beta-manganese(II) pyrovanadate (C2/m)
functional: HSE06
lowest zone-center optical phonon frequency (negative if imaginary): 95.65 cm-1

ordered Cd0.75Hg0.25S0.5Se0.5 (R3m)
functional: Stillinger-Weber (force field)
lowest zone-center optical phonon frequency (negative if imaginary): 46.41 cm-1

Ca2RuCoSn4 (Amm2)
functional: MACE-MPA-0 (machine-learned potential)
lowest zone-center optical phonon frequency (negative if imaginary): 66.38 cm-1

CoPd5 (C2/m)
functional: EAM (force field)
lowest zone-center optical phonon frequency (negative if imaginary): 89.61 cm-1

FePt2Pd (Pmmm)
functional: rVV10
lowest zone-center optical phonon frequency (negative if imaginary): 73.85 cm-1

Ti2Ag3 (P4/nmm)
functional: PET-OMat-S (machine-learned potential)
lowest zone-center optical phonon frequency (negative if imaginary): 62.29 cm-1

VFe2Al (Fm-3m)
functional: r²SCAN
lowest zone-center optical phonon frequency (negative if imaginary): 256.6 cm-1

CeCu2Sn2 (I4/mmm)
functional: PET-OMat-S (machine-learned potential)
lowest zone-center optical phonon frequency (negative if imaginary): -62.08 cm-1

ordered Ga0.5Al0.5P (P3m1), -2% (0001) biaxial strain
functional: PBEsol
lowest zone-center optical phonon frequency (negative if imaginary): 85.21 cm-1
average ε∞: 9.394
n_avg (long-wavelength limit, mean over directions): 3.065

Sc6Sn2As (P-62m)
functional: PBEsol
lowest zone-center optical phonon frequency (negative if imaginary): 89.09 cm-1

Ta2In2C (R-3m)
functional: PET-OMAD-S (machine-learned potential)
lowest zone-center optical phonon frequency (negative if imaginary): 68.30 cm-1

C10H14O4Pt (P-1), at 4 GPa
functional: r2SCAN+D3(BJ)
lowest zone-center optical phonon frequency (negative if imaginary): 58.15 cm-1

FeCo2Ga (P4/mmm)
functional: PBEsol
lowest zone-center optical phonon frequency (negative if imaginary): 126.8 cm-1

HgPbS2 (P-4m2)
functional: MACE-MPA-0 (machine-learned potential)
lowest zone-center optical phonon frequency (negative if imaginary): 21.49 cm-1

CsNa2As (Fm-3m)
functional: LDA
lowest zone-center optical phonon frequency (negative if imaginary): 66.04 cm-1

ordered Zr1.5Ti0.5CGa (P3m1)
functional: PET-MAD-S 1.6 (machine-learned potential)
lowest zone-center optical phonon frequency (negative if imaginary): 74.05 cm-1